Relaxed structures from a DFT study of interstitial O near the interface of amorphous Al2O3 on amorphous In3GaZn2O8

They can include metastable forms and reference structures, such as a clean host or a free molecule. Learned potentials proposed many of the starting structures, and made any amorphous part.

A periodic cell (Al52Ga10In30O159Zn20), relaxed in r2SCAN:
271
Lattice="11 0 0 0 11 0 0 0 26.1985" pbc="T T T"
O 7.533 9.482 0.236
O 0.335 10.061 0.201
In 8.206 3.518 0.445
O 5.543 7.177 0.639
In 2.56 3.747 0.654
Zn 6.931 0.241 0.801
Zn 3.591 0.337 0.78
O 9.231 5.167 1.038
Ga 5.73 5.289 1.05
O 5.978 3.17 1.143
In 3.456 7.456 1.103
In 9.384 9.101 1.081
O 1.299 7.728 1.159
O 3.858 5.221 1.425
In 0.088 6.021 1.427
Zn 0.044 2.42 1.622
O 9.176 2.227 1.719
O 3.268 9.67 1.738
O 3.295 2.036 1.916
Zn 1.331 9.71 1.951
O 1.037 3.978 2.271
O 5.852 0.112 2.425
O 9.44 7.493 2.421
O 0.863 0.79 2.557
O 8.855 10.513 2.573
Zn 8.459 5.733 2.734
In 5.334 2.118 2.8
O 6.523 5.627 2.763
O 3.929 7.264 3.165
Zn 4.136 5.192 3.424
Ga 10.328 0.09 3.505
Ga 2.338 1.537 3.47
Zn 8.876 2.729 3.544
O 0.57 6.51 3.624
O 0.249 9.439 3.633
In 4.283 9.452 3.571
O 7.166 1.968 3.942
O 9.445 4.504 4.026
Ga 10.195 7.738 4.129
In 7.266 10.698 4.148
O 4.717 3.526 4.209
O 6.156 8.919 4.203
O 3.551 0.371 4.272
In 0.653 4.435 4.324
Zn 2.313 7.123 4.299
O 10.055 1.501 4.604
In 6.422 6.888 4.586
O 2.663 5.29 4.826
O 1.777 2.579 4.882
O 8.543 7.13 5.024
O 2.959 8.714 5.228
Zn 1.191 9.488 5.371
In 6.323 2.875 5.635
O 8.846 10.161 5.571
O 6.854 4.995 5.691
O 10.853 8.103 5.905
Zn 4.305 0.505 6.048
O 6.338 0.488 5.979
In 8.965 4.999 6.071
In 3.161 3.893 6.19
O 0.118 4.841 6.319
O 5.168 6.938 6.287
In 9.173 1.043 6.469
Zn 1.194 1.586 6.513
O 4.523 2.377 6.62
O 8.151 2.952 6.743
In 8.88 8.418 6.862
O 1.227 10.656 6.854
Zn 0.397 6.573 7.07
In 3.895 8.264 7.139
Zn 5.87 5.482 7.331
O 10.64 1.933 7.539
O 4.293 10.309 7.615
O 2.13 2.849 7.722
O 9.374 6.436 7.658
O 1.799 7.763 7.874
O 7.17 8.748 8.018
In 6.423 10.765 8.002
O 4.182 4.724 8.088
Ga 0.953 9.477 8.209
O 8.355 0.549 8.363
In 3.996 2.559 8.712
In 7.786 2.772 8.846
O 10.19 9.167 8.773
O 5.949 1.723 8.911
O 6.846 4.817 8.919
In 0.406 3.037 9.081
Zn 8.649 5.602 9.252
O 4.365 8.052 9.265
O 9.47 3.854 9.674
Zn 2.309 7.501 9.82
O 1.805 9.67 9.845
In 3.941 10.13 9.874
O 3.24 1.096 10.006
In 6.574 8.198 9.964
In 9.292 0.069 10.13
In 4.853 5.196 10.066
O 6.059 10.244 10.196
Ga 10.184 8.054 10.321
O 10.841 1.383 10.401
O 1.87 3.737 10.381
O 8.526 7.215 10.393
O 0.552 6.901 10.604
Zn 1.478 0.452 10.674
O 4.646 3.246 10.732
Zn 5.975 1.637 10.93
O 7.968 1.657 10.852
O 3.226 6.301 11.07
O 6.039 6.491 11.164
O 9.899 9.534 11.485
Ga 3.016 2.743 11.58
In 9.302 2.913 11.792
In 1.448 5.3 11.837
O 3.726 9.541 12.014
Zn 7.922 6.365 12.112
O 2.103 1.286 12.332
In 4.498 7.489 12.296
O 10.907 3.943 12.414
O 8.036 4.508 12.529
O 6.266 8.6 12.611
O 5.285 1.25 12.692
Zn 5.516 10.368 12.767
O 2.888 4.061 12.881
O 10.02 1.383 13.288
Ga 9.948 8.988 13.262
O 8.735 7.589 13.425
Ga 0.839 1.453 13.614
O 0.643 8.409 13.725
In 2.471 9.496 13.661
O 5.698 3.946 14.029
O 0.867 5.68 13.976
O 3.411 7.535 14.009
Al 10.96 4.211 14.136
Ga 5.841 2.107 14.204
Al 7.542 4.221 14.197
Zn 3.893 4.533 14.347
O 7.658 2.42 14.471
In 7.166 8.513 14.519
O 6.329 10.433 14.636
O 1.327 10.978 14.609
O 0.908 2.875 14.768
O 9.382 9.918 14.783
Al 0.743 7.098 14.92
O 9.43 4.476 14.992
In 9.124 1.087 15.175
O 7.309 5.822 15.176
O 3.046 9.387 15.745
O 10.194 7.262 15.823
O 5.146 1.52 15.919
O 4.071 5.748 15.92
Al 8.971 5.965 15.896
Al 3.617 7.634 15.855
O 5.598 7.739 15.89
Al 6.122 0.042 16.244
Al 5.821 5.959 16.249
O 1.913 6.858 16.19
O 2.935 3.507 16.336
Al 9.737 8.963 16.274
Al 1.818 10.543 16.299
Al 1.184 2.629 16.541
O 6.144 4.185 16.622
O 8.051 8.473 16.604
O 7.807 0.39 16.729
O 10.37 2.035 16.702
Al 2.367 5.181 16.703
O 2.167 1.175 16.899
O 0.247 9.736 16.912
O 0.587 4.317 17.044
Al 4.168 2.481 17.067
Al 9.756 3.594 17.372
O 5.458 9.868 17.384
O 8.839 5.172 17.473
Al 6.499 8.3 17.462
O 8.059 2.878 17.821
O 5.385 3.697 17.825
O 3.809 7.759 17.846
O 6.527 6.387 17.913
Al 7.232 4.428 18.08
O 2.507 10.23 18.245
Al 7.953 1.217 18.272
Al 4.034 9.418 18.318
O 2.488 5.309 18.454
O 4.058 1.707 18.672
Al 0.741 9.593 18.653
O 1.358 2.57 18.798
Al 2.353 1.032 18.907
Al 2.652 6.974 18.933
O 6.538 0.604 19.122
Al 1.037 4.381 19.08
O 1.242 7.977 19.119
O 10.142 3.523 19.177
O 6.752 8.545 19.221
O 10.076 9.101 19.277
O 9.28 0.899 19.366
O 10.974 5.764 19.448
O 0.674 0.218 19.465
Al 10.789 1.888 19.561
Al 7.144 6.805 19.648
O 7.451 4.781 19.831
Al 5.315 1.618 19.91
Al 9.369 5.06 19.949
Al 10.592 7.445 19.909
O 8.852 6.832 20.011
O 4.446 9.41 20.112
Al 6.316 9.991 20.282
Al 9.442 10.384 20.278
O 3.369 6.799 20.531
O 2.762 0.831 20.745
O 1.779 4.303 20.89
O 5.878 6.421 20.858
O 5.978 2.869 20.981
O 7.911 10.266 21.063
O 5.399 0.443 21.283
O 0.319 1.915 21.28
Al 6.104 4.678 21.322
Al 4.76 7.787 21.274
Al 1.044 0.212 21.372
O 1.962 9.66 21.523
Al 3.647 10.454 21.498
O 9.76 4.652 21.624
Al 2.889 5.493 21.611
O 0.065 7.398 21.627
O 10.429 10.455 21.701
O 6.106 8.837 21.909
Al 1.308 3.077 22.078
O 4.324 4.584 22.172
Al 6.465 1.666 22.362
Al 1.616 8.109 22.393
Al 0.042 5.742 22.512
O 3.599 8.241 22.594
Al 7.499 9.597 22.64
O 8.126 2.308 22.733
O 7.134 4.883 22.836
O 1.832 6.279 22.791
Al 8.772 4.128 22.991
O 2.696 2.482 23.072
O 0.551 4.041 23.316
O 3.911 10.898 23.29
O 1.001 0.397 23.442
Al 10.452 10.053 23.391
O 6.87 0.082 23.486
Al 4.094 3.459 23.535
O 8.938 8.952 23.451
O 5.527 2.425 23.692
O 9.748 5.896 23.766
Al 2.616 0.895 23.876
O 0.669 8.779 23.863
O 4.926 6.371 24.136
Al 4.079 7.855 24.22
Al 8.604 1.613 24.305
Al 6.51 5.771 24.253
Al 5.324 10.757 24.348
Al 9.202 7.419 24.391
O 9.812 0.35 24.566
O 9.307 3.382 24.63
O 7.496 7.152 24.811
O 5.317 9.061 24.816
Al 0.049 3.853 24.972
O 3.991 3.412 25.324
O 2.753 8.02 25.349
Al 0.517 0.601 25.362
O 2.334 0.644 25.563
O 7.432 1.78 25.642
Al 5.644 2.557 25.588
O 6.594 4.64 25.61
Al 0.958 8.397 25.621
O 5.152 0.743 25.819
O 10.198 7.764 25.806
Al 6.502 8.219 25.833
O 0.423 2.329 25.86
O 1.001 4.956 25.966

A periodic cell (Al52Ga10In30O159Zn20), relaxed in r2SCAN:
271
Lattice="11 0 0 0 11 0 0 0 26.1985" pbc="T T T"
O 0.347 10.057 0.229
O 7.544 9.474 0.26
In 8.222 3.532 0.466
In 2.569 3.746 0.669
O 5.544 7.173 0.654
Zn 6.954 0.237 0.837
Zn 3.608 0.332 0.8
O 9.235 5.192 1.04
Ga 5.734 5.285 1.073
In 3.467 7.455 1.12
In 9.399 9.105 1.095
O 5.975 3.185 1.176
O 1.317 7.726 1.175
O 3.86 5.222 1.436
In 0.102 6.022 1.453
Zn 0.059 2.426 1.649
O 9.194 2.244 1.739
O 3.278 9.667 1.755
O 3.297 2.035 1.924
Zn 1.344 9.707 1.978
O 1.047 3.985 2.29
O 5.854 0.107 2.446
O 9.453 7.5 2.43
O 0.87 0.79 2.571
O 8.856 10.528 2.574
Zn 8.469 5.744 2.747
In 5.331 2.114 2.82
O 6.537 5.633 2.774
O 3.94 7.262 3.182
Zn 4.132 5.196 3.439
Ga 10.328 0.097 3.515
Ga 2.341 1.543 3.482
Zn 8.877 2.738 3.564
O 0.576 6.516 3.637
O 0.247 9.444 3.643
In 4.295 9.456 3.584
O 7.169 1.973 3.95
O 9.452 4.513 4.036
Ga 10.2 7.742 4.142
O 4.718 3.533 4.217
O 6.165 8.92 4.217
In 7.272 10.701 4.16
O 3.561 0.38 4.275
In 0.656 4.439 4.34
Zn 2.319 7.129 4.311
O 10.06 1.508 4.614
In 6.425 6.889 4.593
O 2.662 5.297 4.839
O 1.78 2.585 4.89
O 8.549 7.133 5.028
O 2.957 8.728 5.229
Zn 1.189 9.497 5.381
In 6.323 2.883 5.642
O 8.855 10.164 5.572
O 6.86 5.001 5.697
O 10.858 8.107 5.915
O 6.339 0.491 5.978
Zn 4.305 0.512 6.053
In 8.969 4.999 6.084
In 3.158 3.904 6.206
O 0.121 4.846 6.331
O 5.154 6.931 6.28
In 9.178 1.044 6.478
Zn 1.192 1.595 6.522
O 4.521 2.382 6.617
O 8.149 2.953 6.743
In 8.887 8.42 6.866
O 1.208 10.666 6.863
Zn 0.398 6.575 7.083
In 3.896 8.267 7.136
Zn 5.871 5.488 7.332
O 10.632 1.972 7.527
O 4.294 10.312 7.612
O 2.131 2.848 7.729
O 9.375 6.438 7.666
O 1.801 7.768 7.87
O 7.161 8.741 7.994
In 6.431 10.763 7.991
O 4.181 4.727 8.084
Ga 0.948 9.479 8.214
O 8.363 0.543 8.368
In 3.998 2.558 8.707
In 7.791 2.776 8.846
O 10.188 9.165 8.777
O 5.954 1.722 8.886
O 6.845 4.822 8.917
In 0.395 3.035 9.095
Zn 8.648 5.604 9.264
O 4.371 8.055 9.253
O 9.46 3.856 9.685
Zn 2.306 7.505 9.814
O 1.812 9.663 9.844
In 6.569 8.196 9.938
In 3.948 10.127 9.868
O 3.251 1.092 10.003
In 9.289 0.074 10.149
In 4.851 5.193 10.064
O 6.07 10.245 10.18
Ga 10.18 8.059 10.329
O 10.856 1.365 10.384
O 1.868 3.738 10.373
O 8.519 7.225 10.392
O 0.548 6.903 10.596
Zn 1.488 0.444 10.668
O 4.65 3.241 10.717
O 7.966 1.661 10.846
Zn 5.972 1.591 10.885
O 3.223 6.306 11.054
O 6.03 6.505 11.146
O 9.886 9.53 11.498
Ga 3.017 2.738 11.562
In 9.248 2.939 11.827
In 1.446 5.304 11.822
O 3.731 9.543 12
Zn 7.898 6.401 12.115
O 2.101 1.291 12.324
In 4.495 7.488 12.286
O 10.87 3.986 12.384
O 7.969 4.539 12.511
O 5.299 1.242 12.649
O 6.255 8.593 12.629
O 2.898 4.07 12.842
Zn 5.51 10.361 12.793
O 9.995 1.391 13.273
Ga 9.923 8.989 13.28
O 8.705 7.592 13.455
Ga 0.811 1.438 13.584
In 2.445 9.47 13.623
O 0.617 8.378 13.71
O 0.911 5.664 13.991
O 3.401 7.535 13.993
Ga 5.886 2.126 14.121
O 5.688 3.972 14.123
Al 10.952 4.226 14.108
Al 7.54 4.262 14.202
Zn 3.855 4.56 14.323
O 7.698 2.455 14.394
O 1.265 10.931 14.543
In 7.12 8.493 14.551
O 0.907 2.883 14.718
O 6.329 10.434 14.651
O 9.384 9.932 14.802
O 9.416 4.533 14.922
Al 0.736 7.087 14.925
In 9.091 1.091 15.183
O 7.277 5.791 15.246
O 3.007 9.387 15.71
O 5.277 1.631 15.83
O 10.184 7.254 15.821
Al 3.61 7.646 15.848
O 4.03 5.776 15.887
Al 8.958 5.967 15.89
O 5.585 7.71 15.919
Al 6.105 0.088 16.247
O 1.896 6.88 16.209
Al 1.72 10.488 16.238
O 2.98 3.514 16.299
Al 5.777 5.892 16.315
Al 9.72 8.948 16.277
Al 1.171 2.642 16.474
O 10.308 2.096 16.646
O 8.044 8.478 16.61
Al 2.357 5.186 16.69
O 7.78 0.419 16.781
O 1.819 1.081 16.908
Al 4.569 2.916 16.894
O 0.221 9.678 16.946
O 5.81 4.216 17.022
O 0.618 4.303 17.06
Al 9.727 3.57 17.426
O 5.463 9.878 17.376
O 8.845 5.149 17.457
Al 6.498 8.301 17.475
O 7.996 2.885 17.874
O 6.586 6.426 17.938
O 3.831 7.778 17.863
O 3.978 1.573 18.005
Al 7.228 4.474 18.075
O 2.514 10.21 18.227
Al 4.059 9.442 18.344
Al 7.878 1.223 18.353
O 2.519 5.321 18.447
Al 2.353 1.031 18.742
Al 0.782 9.597 18.682
O 4.604 2.713 18.784
O 1.398 2.578 18.869
Al 2.689 6.979 18.947
Al 1.087 4.383 19.084
O 6.439 0.616 19.205
O 10.142 3.498 19.208
O 1.284 7.985 19.177
O 6.785 8.567 19.239
O 10.122 9.102 19.322
O 9.3 0.884 19.38
O 10.993 5.75 19.461
O 0.764 0.216 19.589
Al 10.838 1.878 19.587
Al 7.169 6.826 19.674
O 7.453 4.774 19.845
Al 10.627 7.437 19.929
Al 9.389 5.046 19.985
O 8.881 6.821 20.044
Al 5.149 1.603 20.1
O 4.5 9.4 20.148
O 3.39 0.939 20.347
Al 6.345 10.012 20.301
Al 9.438 10.363 20.297
O 3.399 6.806 20.553
O 1.801 4.342 20.923
O 5.902 6.419 20.881
O 5.996 2.854 21.108
O 7.931 10.227 21.097
O 0.403 1.918 21.317
Al 4.787 7.796 21.301
O 5.555 0.393 21.445
Al 6.134 4.667 21.353
Al 0.904 0.207 21.526
Al 3.776 10.55 21.474
O 0.119 7.444 21.645
O 2.064 9.872 21.566
O 9.806 4.649 21.658
Al 2.92 5.519 21.654
O 10.366 10.423 21.78
O 6.125 8.804 21.982
Al 1.351 3.118 22.109
O 4.341 4.591 22.217
Al 6.538 1.672 22.412
Al 1.673 8.173 22.408
Al 0.087 5.768 22.541
O 3.583 8.263 22.603
Al 7.505 9.586 22.683
O 8.193 2.302 22.774
O 1.857 6.314 22.824
O 7.171 4.884 22.866
O 2.749 2.426 23.017
Al 8.811 4.13 23.032
O 3.948 10.922 23.31
O 0.607 4.053 23.362
O 0.991 0.439 23.465
Al 4.131 3.416 23.535
O 8.929 8.906 23.503
Al 10.396 9.999 23.476
O 6.976 0.082 23.592
O 5.573 2.402 23.747
O 9.779 5.888 23.787
Al 2.63 0.875 23.902
O 0.709 8.82 23.878
O 4.951 6.413 24.128
Al 4.096 7.889 24.229
Al 6.51 5.765 24.271
Al 8.596 1.573 24.351
Al 9.199 7.38 24.443
Al 5.369 10.787 24.375
O 9.82 0.324 24.627
O 9.334 3.378 24.671
O 5.335 9.083 24.838
O 7.506 7.119 24.871
Al 0.068 3.852 25.006
O 3.98 3.388 25.322
Al 0.529 0.598 25.398
O 2.773 8.036 25.365
O 2.343 0.609 25.579
Al 5.657 2.571 25.627
O 6.573 4.618 25.617
Al 0.985 8.401 25.642
O 7.45 1.786 25.699
O 10.228 7.77 25.813
O 5.169 0.751 25.858
O 0.461 2.328 25.888
Al 6.506 8.218 25.855
O 1.012 4.963 25.994

A periodic cell (Al52Ga10In30O159Zn20, charge -1, net moment 1 μB), relaxed in r2SCAN:
271
Lattice="11 0 0 0 11 0 0 0 26.1985" pbc="T T T"
O 7.555 9.494 0.226
O 0.374 10.075 0.213
In 8.223 3.532 0.448
In 2.598 3.748 0.637
O 5.583 7.231 0.685
Zn 6.946 0.236 0.798
Zn 3.609 0.324 0.774
Ga 5.765 5.339 1.047
O 5.993 3.148 1.114
O 9.285 5.154 1.074
In 3.482 7.467 1.102
In 9.405 9.114 1.066
O 1.32 7.738 1.162
O 3.893 5.231 1.415
In 0.124 6.03 1.418
Zn 0.066 2.448 1.611
O 9.201 2.235 1.721
O 3.284 9.669 1.748
O 3.316 2.029 1.914
Zn 1.347 9.707 1.957
O 1.079 3.987 2.271
O 5.866 0.103 2.433
O 9.451 7.514 2.421
O 0.877 0.808 2.554
O 8.868 10.515 2.574
Zn 8.489 5.745 2.741
In 5.36 2.12 2.779
O 6.551 5.621 2.77
O 3.939 7.26 3.173
Zn 4.139 5.179 3.416
Ga 10.348 0.106 3.484
Ga 2.355 1.546 3.468
Zn 8.889 2.721 3.546
O 0.577 6.517 3.627
In 4.292 9.448 3.58
O 0.264 9.452 3.641
O 7.178 1.963 3.944
O 9.458 4.494 4.037
Ga 10.201 7.748 4.129
In 7.276 10.692 4.148
O 4.728 3.514 4.191
O 6.161 8.915 4.222
O 3.533 0.353 4.283
In 0.661 4.438 4.315
Zn 2.321 7.119 4.3
O 10.054 1.485 4.616
In 6.428 6.879 4.584
O 2.675 5.284 4.824
O 1.778 2.579 4.885
O 8.551 7.12 5.022
O 2.954 8.709 5.238
Zn 1.194 9.496 5.383
In 6.312 2.87 5.628
O 8.825 10.146 5.596
O 6.858 4.987 5.691
O 10.85 8.105 5.91
Zn 4.303 0.497 6.048
O 6.333 0.484 5.979
In 8.971 4.973 6.077
In 3.133 3.897 6.213
O 0.135 4.842 6.313
O 5.165 6.924 6.282
In 9.165 1.028 6.479
Zn 1.173 1.591 6.513
O 4.506 2.375 6.607
O 8.13 2.937 6.748
In 8.873 8.397 6.869
O 1.178 10.66 6.874
Zn 0.393 6.569 7.067
In 3.892 8.245 7.141
Zn 5.868 5.47 7.328
O 10.611 2.001 7.504
O 4.291 10.291 7.608
O 2.118 2.832 7.74
O 9.367 6.409 7.662
O 1.79 7.751 7.876
O 7.162 8.722 8.024
In 6.426 10.741 7.994
O 4.167 4.713 8.075
Ga 0.928 9.46 8.217
O 8.357 0.535 8.38
In 3.991 2.527 8.701
O 10.172 9.13 8.778
O 5.942 1.702 8.901
In 7.776 2.757 8.854
O 6.827 4.798 8.916
In 0.376 3.015 9.102
Zn 8.629 5.583 9.258
O 4.365 8.029 9.26
O 9.44 3.838 9.708
Zn 2.268 7.484 9.826
O 1.792 9.635 9.848
In 3.934 10.099 9.868
O 3.233 1.06 9.983
In 6.557 8.181 9.977
In 4.813 5.181 10.055
In 9.258 0.06 10.174
O 6.056 10.234 10.182
Ga 10.15 8.034 10.335
O 10.845 1.331 10.366
O 1.816 3.74 10.401
O 8.496 7.186 10.405
O 0.516 6.883 10.62
Zn 1.482 0.426 10.672
O 4.613 3.226 10.711
Zn 5.947 1.578 10.911
O 7.946 1.651 10.864
O 3.186 6.281 11.054
O 6.007 6.461 11.155
O 9.841 9.503 11.501
Ga 2.986 2.753 11.572
In 9.227 2.925 11.856
In 1.402 5.294 11.877
O 3.702 9.517 11.993
Zn 7.871 6.344 12.129
O 2.085 1.298 12.316
In 4.468 7.454 12.287
O 10.829 3.974 12.462
O 7.956 4.5 12.581
O 6.231 8.57 12.601
O 5.279 1.216 12.674
Zn 5.47 10.332 12.8
O 2.874 4.065 12.865
O 9.997 1.363 13.264
Ga 9.881 8.953 13.285
O 8.663 7.556 13.45
Ga 0.818 1.444 13.601
In 2.409 9.434 13.618
O 0.577 8.346 13.706
O 0.868 5.645 14.032
O 3.367 7.511 13.979
O 5.651 3.896 14.13
Ga 5.844 2.057 14.19
Al 10.912 4.208 14.2
Al 7.494 4.204 14.265
O 7.662 2.395 14.439
Zn 3.821 4.454 14.391
In 7.077 8.445 14.547
O 1.26 10.918 14.53
O 6.291 10.389 14.645
O 0.874 2.852 14.769
O 9.339 9.896 14.793
Al 0.683 7.078 14.951
O 9.376 4.479 15.056
In 9.128 1.072 15.174
O 7.22 5.733 15.28
O 3.021 9.38 15.682
O 10.134 7.233 15.835
Al 3.586 7.626 15.836
O 5.186 1.523 15.896
O 3.976 5.754 15.88
O 5.553 7.659 15.905
Al 8.876 5.967 15.987
O 1.868 6.899 16.207
Al 1.76 10.505 16.228
Al 6.115 0.031 16.253
O 2.947 3.49 16.334
Al 5.714 5.818 16.346
Al 9.68 8.933 16.285
Al 1.151 2.639 16.561
O 8.002 8.399 16.604
O 7.816 0.362 16.715
O 10.295 2.082 16.701
Al 2.308 5.184 16.673
O 1.958 1.11 16.853
O 5.697 4.083 16.947
O 0.218 9.685 16.868
Al 4.442 2.756 16.996
O 0.576 4.358 16.981
Al 9.659 3.628 17.371
O 5.459 9.841 17.369
Al 6.442 8.235 17.477
O 8.76 5.188 17.555
O 7.979 2.896 17.804
O 3.806 7.772 17.827
O 6.46 6.36 17.975
Al 7.963 1.227 18.242
Al 7.018 4.343 18.249
O 2.509 10.227 18.185
Al 4.03 9.433 18.305
O 2.485 5.322 18.421
O 4.099 1.742 18.462
Al 0.752 9.609 18.6
Al 2.4 1.078 18.729
O 1.357 2.608 18.712
Al 2.657 6.983 18.913
O 6.538 0.666 19.087
Al 1.044 4.404 19.064
O 1.265 8.011 19.121
O 10.146 3.549 19.153
O 5.565 3.634 19.173
O 6.752 8.561 19.221
O 10.09 9.128 19.243
O 9.293 0.929 19.338
O 0.679 0.237 19.394
O 10.998 5.796 19.438
Al 10.81 1.91 19.503
Al 7.179 6.829 19.684
Al 5.371 1.873 19.796
O 7.55 4.855 19.93
Al 9.389 5.106 19.933
Al 10.622 7.484 19.906
O 8.893 6.901 20.028
O 4.455 9.447 20.086
Al 6.316 10.082 20.228
Al 9.465 10.415 20.248
O 3.399 6.81 20.5
O 2.778 0.894 20.603
O 1.814 4.311 20.863
O 5.918 6.465 20.913
O 7.926 10.309 21.029
Al 1.093 0.23 21.236
O 5.392 0.536 21.203
O 0.361 1.929 21.225
O 6.124 2.88 21.163
Al 6.153 4.697 21.318
Al 4.776 7.831 21.253
Al 3.718 10.602 21.403
O 2.049 9.73 21.533
O 9.804 4.682 21.62
Al 2.929 5.503 21.591
O 0.119 7.441 21.616
O 10.485 10.478 21.655
O 6.096 8.906 21.897
Al 1.344 3.082 22.049
O 4.354 4.598 22.184
Al 6.518 1.635 22.386
Al 1.678 8.14 22.376
Al 0.08 5.767 22.498
O 3.612 8.171 22.603
Al 7.527 9.612 22.596
O 8.197 2.288 22.768
O 1.856 6.275 22.77
O 7.183 4.895 22.87
O 2.736 2.466 23.038
Al 8.806 4.108 22.968
O 3.936 10.915 23.242
O 0.585 4.027 23.303
O 8.984 8.988 23.406
Al 10.514 10.102 23.358
O 6.877 0.071 23.464
O 0.992 0.425 23.476
Al 4.139 3.44 23.516
O 5.564 2.396 23.726
O 9.822 5.936 23.774
Al 2.627 0.882 23.851
O 0.713 8.806 23.853
O 4.965 6.351 24.231
Al 4.098 7.823 24.224
Al 8.666 1.634 24.342
Al 6.567 5.789 24.269
Al 5.332 10.739 24.313
Al 9.246 7.463 24.356
O 9.835 0.347 24.596
O 9.343 3.41 24.65
O 7.536 7.2 24.785
O 5.318 9.054 24.808
Al 0.089 3.87 24.959
O 4.021 3.395 25.315
Al 0.552 0.611 25.361
O 2.774 8.016 25.356
O 2.377 0.642 25.549
Al 5.65 2.495 25.591
Al 0.984 8.415 25.61
O 7.463 1.775 25.651
O 6.684 4.727 25.676
O 5.179 0.698 25.817
O 10.224 7.795 25.794
Al 6.522 8.236 25.817
O 0.469 2.345 25.862
O 1.043 4.966 25.963
